Simulation summary

formula	space group	case	functional	remark	result
CaBe2P2	P-3m1, trigonal	-	DFT-r2SCAN	-	mean atomic volume 16 Å³ per atom
SnGe2As3	C2/m	-	r2SCAN+rVV10	-	square root of the per-axis mean-square displacement (MSD) of Sn at 298 K 0.111 Å; square root of the per-axis mean-square displacement (MSD) of Ge at 298 K 0.113 Å; square root of the per-axis mean-square displacement (MSD) of As at 298 K 0.115 Å
Mg4P6ON12	I-43m, cubic	-	DFT-r2SCAN	-	first-neighbor distance r(P–N) 1.63 Å; first-neighbor distance r(Mg–N) 2.08 Å; first-neighbor distance r(Mg–O) 2.08 Å
BaNd2In2O7	P42/mnm, tetragonal	at 300 K	DFT-r2SCAN	-	median free path of the heat carriers 33 nm; median phonon group velocity (heat-carrying modes) 2.6 km s⁻¹; median lifetime of heat-carrying phonons 13 ps
RbPSeS2	Immm, orthorhombic	at 300 K	r2SCAN+rVV10	-	cubic-to-harmonic force ratio in percent at classical thermal displacements 19; 100 × τ_4ph⁻¹/τ_total⁻¹ for heat-carrying modes 29; tunnelling contribution as a percentage of thermal conductivity 17
NaLiB4O7	Fdd2	-	DFT-r2SCAN	-	elastic modulus c44 66.6 GPa; elastic modulus c55 49.3 GPa; elastic modulus c66 62.1 GPa
tetragonal ZrOS	P4/nmm	-	r2SCAN + SOC	-	intrinsic electrical conductivity divided by the relaxation time at 600 K 5.5e-05 ×10¹⁸ per Ω m s; intrinsic electrical conductivity divided by the relaxation time at 900 K 0.0044 ×10¹⁸ per Ω m s
BaLa2Se4	Pnma, orthorhombic	at 300 K	r2SCAN+rVV10	-	median free path of the heat carriers 13 nm; median phonon group velocity (heat-carrying modes) 1.7 km s⁻¹; median lifetime of heat-carrying phonons 8.0 ps
Sr3Te2S	P-3m1	holes	r2SCAN + SOC	-	thermoelectric power (TEP) at 600 K with doping of 1e+18 per cubic centimetre 513 μV K⁻¹; thermoelectric power (TEP) at 600 K with doping of 1e+19 per cubic centimetre 318 μV K⁻¹; thermoelectric power (TEP) at 600 K with doping of 1e+20 per cubic centimetre 148 μV K⁻¹; thermoelectric power (TEP) at 600 K with doping of 1e+21 per cubic centimetre 55 μV K⁻¹
Gd5Lu3O12	I212121, orthorhombic	-	DFT-HSE06	-	ε_inf 3.71; n 1.93; optical anisotropy Δn 0.001; sub-gap reflectivity R 0.100; electronic part of the polarisability (αel) 34.1 Å³ per formula unit
Zn2InPN4	Pmn21, orthorhombic	-	DFT-r2SCAN	-	Raman shift Δν̃ of the most intense peak 651 cm-1; area % of the strongest Raman peak 28; scattering efficiency of the strongest Raman-active phonon 180 ×10⁻⁹ per cm per sr; Raman scattering efficiency dS/dΩ summed over all modes 640 ×10⁻⁹ per cm per sr; average high-frequency dielectric constant ε∞ 5.42
CdAl4As4Se	R3m, rhombohedral	CB electrons	HSE06 + SOC	-	thermoelectric power (TEP) at 900 K with doping of 1e+18 per cubic centimetre -620 μV K⁻¹; thermoelectric power (TEP) at 900 K with doping of 1e+19 per cubic centimetre -422 μV K⁻¹; thermoelectric power (TEP) at 900 K with doping of 1e+20 per cubic centimetre -230 μV K⁻¹; thermoelectric power (TEP) at 900 K with doping of 1e+21 per cubic centimetre -82 μV K⁻¹
SrCrVO5	C2/c, monoclinic	-	r2SCAN+U	-	phonon cutoff frequency 911 cm-1; ωLO,max at Γ 890 cm-1; phonon band center 378 cm-1; Debye temperature from the mean phonon frequency 726 K; maximum phonon gap 76 cm-1; ZPVE 70.4 meV atom⁻¹
Gd3FeO6	Cmc21, orthorhombic	-	r2SCAN+U and HSE06	-	elastic modulus c44 52.4 GPa; elastic modulus c55 47.2 GPa; elastic modulus c66 47.2 GPa
Ca4Hf4O11	Pm, monoclinic	-	DFT-r2SCAN	without LO-TO splitting	maximum zone-center phonon frequency (no LO-TO splitting) 790 cm-1
WO3	P63/mcm	-	DFT-r2SCAN	has imaginary modes	softest phonon mode frequency (negative if unstable) -144 cm-1; phonon cutoff frequency 1057 cm-1; ωLO,max at Γ 1057 cm-1
olivine Fe2GeS4	-	at 300 K	DFT-r2SCAN	-	upper cut-off frequency enclosing 50% of the integrated spectral thermal conductivity κ(ω) 48 cm-1; upper cut-off frequency enclosing 90% of the integrated spectral thermal conductivity κ(ω) 113 cm-1
Li2CuO2	Immm, orthorhombic	at 600 K	DFT-r2SCAN	-	lattice thermal conductivity along the a axis 17 W m⁻¹ K⁻¹; lattice thermal conductivity κl in the b direction 7.1 W m⁻¹ K⁻¹; lattice thermal conductivity κl in the c direction 8.7 W m⁻¹ K⁻¹
Na3LiZnTeO6	C2, monoclinic	at 300 K	DFT-r2SCAN	-	cubic-to-harmonic force ratio in percent at classical thermal displacements 16; 100 × τ_4ph⁻¹/τ_total⁻¹ for heat-carrying modes 12; tunnelling contribution as a percentage of thermal conductivity 10
BaCaMgAsP	Cmc21, orthorhombic	at 600 K	r2SCAN+rVV10	-	ω at 50% κph accumulation (100 nm grains) 54 cm-1; ω at 90% κph accumulation (100 nm grains) 183 cm-1
ordered Hf0.5Zr0.5S3	Pm, monoclinic	at 600 K	r2SCAN+rVV10	-	phononic part of the thermal conductivity 5.2 W m⁻¹ K⁻¹; κL (isotopically pure) 5.2 W m⁻¹ K⁻¹; lattice thermal conductivity κL for 100 nm grains 3.5 W m⁻¹ K⁻¹; thermal diffusivity due to phonons 2.7 mm²/s; ρc_v 1.94 MJ/(m³ K); anharmonic phonon line width in % of frequency (heat-capacity-weighted average) 3.1
Li2TeO3	C2/c, monoclinic	-	r2SCAN+rVV10	-	average frequency weighted by the Li partial VDOS 431 cm-1; average frequency weighted by the Te partial VDOS 181 cm-1; average frequency weighted by the O partial VDOS 421 cm-1
FeAlF5	Immm, orthorhombic	-	r2SCAN+U and HSE06	-	highest polar LO phonon frequency 787 cm-1
AgInO(SeO4)	C2/c, monoclinic	CB electrons	HSE06 + SOC	-	thermoelectric power (TEP) at room temperature with doping of 1e+18 per cubic centimetre -358 μV K⁻¹; thermoelectric power (TEP) at room temperature with doping of 1e+19 per cubic centimetre -172 μV K⁻¹; thermoelectric power (TEP) at room temperature with doping of 1e+20 per cubic centimetre -49 μV K⁻¹
La3MnGa5O14	P321, trigonal	-	DFT-HSE06	-	ε_inf 3.90; n 1.97; optical anisotropy Δn 0.042; sub-gap reflectivity R 0.107; electronic part of the polarisability (αel) 34.9 Å³ per formula unit
Ag2HgGeSeS3	Cm	electrons	HSE06 + SOC	-	thermoelectric power (TEP) at 600 K with doping of 1e+18 per cubic centimetre -337 μV K⁻¹; thermoelectric power (TEP) at 600 K with doping of 1e+19 per cubic centimetre -158 μV K⁻¹; thermoelectric power (TEP) at 600 K with doping of 1e+20 per cubic centimetre -52 μV K⁻¹
TeO2	C2, monoclinic	-	DFT-r2SCAN	-	highest polar LO phonon frequency 791 cm-1
Y3Sc2Al3O12 garnet	-	-	DFT-r2SCAN	-	ε(0) 14
La3ScO6	Cmc21, orthorhombic	at 600 K	DFT-r2SCAN	-	phononic part of the thermal conductivity 1.6 W m⁻¹ K⁻¹; κL (isotopically pure) 1.6 W m⁻¹ K⁻¹; lattice thermal conductivity κL for 100 nm grains 1.4 W m⁻¹ K⁻¹; thermal diffusivity due to phonons 0.68 mm²/s; ρc_v 2.42 MJ/(m³ K); anharmonic phonon line width in % of frequency (heat-capacity-weighted average) 6.4
Cu2MgIn2S5	Cm	-	r2SCAN + SOC	The undoped crystal's own electrons and holes change the coefficient by 10 μV/K or more up to 10¹⁹ per cm³ at 600 K and up to 10¹⁹ at 900 K, and the second set's often at heavier doping and lower temperature too. Those values, of which some even have their sign reversed, hang on the gap, and on giving electrons and holes the same relaxation time. r2SCAN usually makes a gap too narrow. HSE06 gives these bands a gap of 1.26 eV	undoped electrical conductivity over relaxation time along the best-conducting direction at room temperature 0.0010 ×10¹⁸ per Ω m s; undoped electrical conductivity over relaxation time along the best-conducting direction at 600 K 0.12 ×10¹⁸ per Ω m s; undoped electrical conductivity over relaxation time along the best-conducting direction at 900 K 0.73 ×10¹⁸ per Ω m s; second-largest eigenvalue of the σ/τ tensor at zero doping and 300 K 0.00072 ×10¹⁸ per Ω m s; second-largest eigenvalue of the σ/τ tensor at zero doping and 600 K 0.091 ×10¹⁸ per Ω m s; second-largest eigenvalue of the σ/τ tensor at zero doping and 900 K 0.55 ×10¹⁸ per Ω m s
Ruddlesden–Popper Sr3Ti2O7	I4/mmm	O 1s core level	DFT-HSE06	-	VBM-referenced binding energy (BE) 526.31 eV
TcH3C2O2Cl2	P-1, triclinic	-	r2SCAN+rVV10	-	dω_max/dP 7.3 cm-1/GPa; mode Grüneisen parameter γ of the highest optical phonon 0.03; minimum phonon Gruneisen parameter with a low-frequency cutoff of 50 cm-1 -0.01; K 13 GPa